LaRh₃B (space group Pm3̄m) | PET-OMAD-S (machine-learned potential) | longitudinal speed of sound in a polycrystal 4.906 km/s | transverse speed of sound in a polycrystal 2.424 km/s | elastic Debye temperature 326.9 K
L12 Pt₃In | PET-OMAD-S (machine-learned potential) | longitudinal speed of sound in a polycrystal 3.944 km/s | transverse speed of sound in a polycrystal 1.829 km/s | elastic Debye temperature 243.9 K; vs measured: Debye temperature 272 K (Cu3Au type, calorimetric, extrapolated to 0 K)